Crystal & Space group & Case & Method & Remark & Result \\
\hline
TiPtSi$_{2}$ & No. 63 & - & HSE & - & density of states within about 0.4 eV of the Fermi energy 0.222 states/eV per atom \\
scandium monobismuthide & No. 194 & - & WC & - & density of states within about 0.4 eV of the Fermi energy 0.295 states/eV per atom \\
Mo2B3 & Cmcm & - & r²SCAN & - & density of states within about 0.4 eV of the Fermi energy 0.398 states/eV per atom \\
Au$_{8}$CuAgIn$_{2}$ & No. 47 & periodic 1/1 multilayer & r²SCAN+SOC & - & density of states within about 0.4 eV of the Fermi energy 0.301 states/eV per atom \\
Cr$_{3}$Fe$_{3}$N$_{2}$ & No. 149 & periodic 2/2 multilayer & GGA-PBEsol & - & density of states within about 0.4 eV of the Fermi energy 1.029 states/eV per atom; DOS spin polarization near E$_{F}$ -10.11 %; largest local magnetic moment (spin contribution) 1.844 μB \\
MgAu$_{3}$ & No. 59 & - & r²SCAN & - & density of states within about 0.4 eV of the Fermi energy 0.279 states/eV per atom \\
Hf$_{2}$WAl$_{2}$Ga & No. 12 & - & rSCAN & - & density of states within about 0.4 eV of the Fermi energy 0.541 states/eV per atom \\
MoWCr$_{10}$ & No. 47 & periodic 1/1 multilayer & r²SCAN & - & density of states within about 0.4 eV of the Fermi energy 0.673 states/eV per atom \\
D019 WIr$_{3}$ & No. 194 & - & HSE & - & density of states within about 0.4 eV of the Fermi energy 0.446 states/eV per atom \\
CoIrAl$_{2}$ & No. 123 & periodic 2/2 multilayer & r²SCAN & doubtful: the average over energy may be far from the value at the Fermi level itself, and can even change the other way & density of states within about 0.4 eV of the Fermi energy 0.239 states/eV per atom \\
BaCaAu6Ga2 & P4mm & 2 + 2 superlattice & GGA-PBEsol & - & density of states within about 0.4 eV of the Fermi energy 0.419 states/eV per atom \\
Ag$_{2}$AsPSe$_{2}$ & No. 31 & periodic 2/2 multilayer & r²SCAN & doubtful: the average over energy may be far from the value at the Fermi level itself, and can even change the other way & density of states within about 0.4 eV of the Fermi energy 0.135 states/eV per atom \\
LaAuInGa$_{2}$ & No. 44 & - & HSE & - & density of states within about 0.4 eV of the Fermi energy 0.235 states/eV per atom \\
B19 WIr & - & - & LAK & - & density of states within about 0.4 eV of the Fermi energy 0.595 states/eV per atom \\
orthorhombic copper germanium selenide & - & - & vdW-DF & - & density of states within about 0.4 eV of the Fermi energy 0.198 states/eV per atom \\
Zr$_{2}$HfTiSi$_{4}$ & No. 4 & periodic 2/2 multilayer & GGA-PBEsol & - & density of states within about 0.4 eV of the Fermi energy 0.335 states/eV per atom \\